Formula; Case; Method; Remark; Hf 4f7/2 XPS binding energy referred to the vacuum level of the surface before adsorption and calibrated to a single measured peak [eV]
HfO2(-111) (monoclinic, fluorinated, F coverage 18.3 nm⁻²); "surface Hf atom (bonded to 4 F and 4 O; 2.3 Å below the adsorbate-free surface's top heavy atom) beside intact adsorbed MeOH, surface coverage 0.76 nm⁻²"; HSE06 ΔSCF on r2SCAN+rVV10 geometries; "its lab check passed, but had no case like this; the surface is metastable, as it has a lower form; its calibration, in a metal, may not carry over; a bond of the surface opens; less sure for a transition metal in a compound"; 25.00